crystal & space group & system & functional & energy of formation [eV/atom] \\
\hline
Sr$_{8}$NiSn & No. 139 & ISPIN = 1 & r2SCAN & -0.01 \\
Ba$_{2}$Au$_{2}$Te$_{2}$S & No. 166 & - & PBE & -1.11 \\
EuCo2Si2 & I4/mmm & - & r2SCAN & -0.57 \\
MgMn$_{6}$Ga$_{2}$Ge$_{4}$ & No. 191 & - & r2SCAN & -0.14 \\
SLAO (SrLaAlO$_{4}$) & No. 107 & - & r2SCANh & -3.47 \\
Mn$_{2}$O$_{3}$(OH) & No. 9 & - & r2SCAN+U & -1.73 \\
Li$_{4}$(PO$_{4}$)F & No. 4 & - & r2SCAN & -2.70 \\
Ti$_{2}$Ta$_{2}$AlC$_{3}$ MAX phase & - & - & r2SCAN & -0.80 \\
ThSnS$_{3}$ & No. 62 & - & r2SCAN+rVV10 & -1.48 \\
NiTcF$_{6}$ & No. 102 & - & r2SCAN & -2.36 \\
Zr$_{2}$Cu$_{5}$ & No. 166 & - & r2SCAN & -0.09 \\
SrInTa$_{2}$O$_{6}$ & No. 225 & - & r2SCAN & -2.75 \\
ZrCoB$_{4}$ & No. 65 & ISPIN = 1 & r2SCAN & -0.64 \\
Mn$_{2}$PtBe$_{2}$ & No. 65 & - & r2SCAN+rVV10 & -0.33 \\
K5Na7O6 & P1 & - & r2SCAN & -1.23 \\
BaTiF6 & R-3m & - & HSE06 & -3.85 \\
Al$_{2}$PbAs$_{2}$Se & No. 160 & - & r2SCAN & -0.56 \\
LiMn$_{2}$TeO$_{6}$ & No. 7 & - & r2SCAN & -1.75 \\
Ce3Sc4CuZn2 & P4/mmm & - & PBE & -0.19 \\
Sr$_{2}$CaSnS$_{4}$ & No. 31 & - & r2SCAN & -1.94 \\
Cd2VCl6 & R-3 & - & PBE & -1.17 \\
LiBaSrAlO$_{4}$ & No. 36 & - & PBE & -2.63 \\
Sr2Mg2ON2 & R-3m & - & r2SCAN & -1.47 \\
BaNiC$_{2}$ & No. 38 & - & r2SCAN & -0.10 \\